Calculated properties

* InAlP₂ (P4̄m2), Re incorporated on the In sublattice: DD-RSH-CAM Re–P nearest-neighbour bond length for charge -1 2.31 Å, rhenium displacement from the lattice site in the -1 charge state 0.02 Å